Task: estimate the HSE06-D3(BJ)//r2SCAN+rVV10 result for the reaction Cu* + CO(g) → Cu(CO)* at a top Cu atom (originally bonded to 3 Cl) on CuCl(110) (1.60 nm² cell) (remark: not checked against measurements; the whole slab distorted, so it may not be the real surface).
Answer: reaction energy of the ligand's uptake -0.81 eV

Q: What does HSE06 on r2SCAN geometries give for an In atom (bonded to 5 O; 3.00 Å from the defect) at interstitial H (charge -1; as H on metal; nearest metals In at 1.8 Å, In at 3.0 Å, Ga at 3.1 Å, Ga at 3.2 Å and Ga at 3.2 Å) in a-InGaZnO (In:Ga:Zn = 1:4:1) (remark: such values missed their lab check, which had only other elements; a learned potential made the glass; usually not the lowest form at this charge; includes a lasting rearrangement of the glass)?
A: The quadrupole coupling C_Q of ¹¹⁵In is 313 MHz.